r²SCAN predicts that a neutral Ge vacancy (site 13 of 13) in SnGe13C2 [Cm] (48-atom cell) has a largest atomic shift in the host crystal of 2.291 Å.
PBEsol predicts that the (010) surface plane of monoclinic Pt3Si (t_film = 3.9 Å) has a density of states within about 0.2 eV of the Fermi energy of 0.726 states/eV per atom.
PET-MAD-S 1.6 (machine-learned potential) predicts that AlGa3InP5 [Imm2, #44] has a bulk modulus B of 76 GPa.
PBEsol gives a neutral S vacancy (V_S) (4-fold site) in In3S4 [P-1, #2] (35-atom supercell, In-rich conditions) an E_form of 0.75 eV.